{"formula": "WNbCO", "sg": "No. 156", "xc": "PET-OMAD-S (machine-learned potential)", "C11 [GPa]": 240.3, "C12 [GPa]": 177.6, "C13 [GPa]": 226.7, "C33 [GPa]": 472.0, "C44 [GPa]": 18.48}
{"formula": "rock-salt ZrO", "sg": "No. 225", "xc": "PET-OMat-S (machine-learned potential)", "C11 [GPa]": 420.2, "C12 [GPa]": 81.99, "C44 [GPa]": -38.62}
{"formula": "InAu2Ag", "sg": "No. 216", "xc": "MACE-MPA-0 (machine-learned potential)", "C11 [GPa]": 80.79, "C12 [GPa]": 98.13, "C44 [GPa]": 31.49}
{"formula": "GeNbCSn", "sg": "No. 156", "xc": "MACE-MPA-0 (machine-learned potential)", "C11 [GPa]": 98.21, "C12 [GPa]": 80.93, "C13 [GPa]": 66.93, "C33 [GPa]": 100.5, "C44 [GPa]": -12.70}
{"formula": "fcc Mo", "xc": "DFT (PBEsol)", "remark": "doubtful: the cell is unstable against strain in DFT", "C11 [GPa]": 130.1, "C12 [GPa]": 325.0, "C44 [GPa]": 2.05}
{"formula": "face-centered cubic Ta", "xc": "CHGNet 0.3.0 (machine-learned potential)", "remark": "doubtful: the cell is unstable against strain in DFT", "C11 [GPa]": 110.7, "C12 [GPa]": 141.8, "C44 [GPa]": 34.12}
{"formula": "Eu4HgSnS6", "sg": "P-3m1", "xc": "PET-OMat-S (machine-learned potential)", "C11 [GPa]": 63.06, "C12 [GPa]": 44.70, "C13 [GPa]": 33.59, "C33 [GPa]": 68.45, "C44 [GPa]": -52.63}
{"formula": "ZrS2", "sg": "Fm-3m", "xc": "optB88-vdW", "C11 [GPa]": 213.0, "C12 [GPa]": 54.27, "C44 [GPa]": -6.83}